With r2SCAN, we obtain for macedonite (lead(II) titanate) an energy above the convex hull of 0.0 meV/atom, a cohesive energy per atom of 5.75 eV per atom, a calculated density of 7.60 g/cc and a ΔH_f (incl. SOC) of -2.479 eV per atom. As measured, it has a density of 7.72 g/cm³ (ceramic) and a formation enthalpy of -1198.7 kJ/mol (macedonite, 298.15 K).
Calculations on a random mixed crystal of Cr0.75Zr0.25B2 [P6/mmm] with r2SCAN yield an energy of mixing of 77.3 meV/atom, an alloy interaction parameter of 1.238 eV per shared site, a calculated density of 5.40 g/cc and a relative excess volume V^E/V_Vegard of 1.9 %.
Calculations on I on Se's site in γ-InSe [R3m] (site 3a at 0 0 0.28) with r2SCAN+rVV10 with HSE06 band edges yield a charge-state transition level (+1/0) referenced to the VBM of 1.13 eV and a charge-state transition level (+1/0) under the CBM of 0.02 eV.
With HSE06, we obtain for a random mixed crystal of MoSe1.267Te0.733 [P63/mmc] an energy gap E_g (VBM → CB at K) of 1.63 eV.